Calculated properties

With r2SCAN meta-GGA, we obtain for trigonal Cd$_{2}$HgZn$_{3}$Se$_{6}$ in P3m1, no. 156 a hole mass (harmonic mean over directions) of 0.281 m_e. With r2SCAN meta-GGA, we obtain for monoclinic Ca$_{2}$AlGa$_{3}$Te$_{8}$ in Pm, no. 6 a hole mass (harmonic mean over directions) of 0.459 m_e, a highest zone-centre vibration of the computed cell of 330.2 cm⁻¹ and an energy of mixing from CaAl2Te4 and CaGa2Te4 in the Cccm structure of 0.649 meV/atom. With mBEEF, we obtain for Be2MgCdSe4 in I-4 a hole mass (harmonic mean over directions) of 0.435 m_e. Calculations on rhombohedral ordered Rb$_{2}$S$_{0.5}$Se$_{0.5}$ in R$\bar{3}$m, no. 166 with r2SCAN-L (remark: doubtful) yield a hole mass (harmonic mean over directions) of 3.091 m_e. Calculations on tetragonal RbNa$_{2}$CuO$_{2}$ in I4/mmm, no. 139 with WC (remark: doubtful) yield a hole mass (harmonic mean over directions) of 2.551 m_e. Calculations on monoclinic Ag$_{2}$SrI$_{4}$ in C2/m, no. 12 with DFT-LDA yield a hole mass (harmonic mean over directions) of 0.515 m_e. Calculations on trigonal CsRb$_{2}$At$_{3}$ in P$\bar{3}$m1, no. 164 with AM05 yield a hole mass (harmonic mean over directions) of 1.067 m_e. With rMS-RPBEl, we obtain for monoclinic Rb$_{2}$TlInBr$_{4}$ in P2/m, no. 10 (remark: doubtful) a hole mass (harmonic mean over directions) of 3.196 m_e. Calculations on orthorhombic CaMg$_{3}$C$_{8}$ in Immm, no. 71 with r2SCAN meta-GGA yield a hole mass (harmonic mean over directions) of 1.402 m_e and a highest zone-centre vibration of the computed cell of 2005 cm⁻¹. Calculations on monoclinic AgAsO$_{3}$ in C2/m, no. 12 with r2SCAN meta-GGA (remark: doubtful) yield a hole mass (harmonic mean over directions) of 0.992 m_e. Calculations on triclinic Li$_{2}$CdGeSe$_{2}$S$_{2}$ in P1, no. 1 with PBEsol+U yield a hole mass (harmonic mean over directions) of 0.597 m_e. Calculations on monoclinic Cu$_{2}$InAlO$_{4}$ in P2/m, no. 10 with vdW-DF-C09 yield a hole mass (harmonic mean over directions) of 1.178 m_e.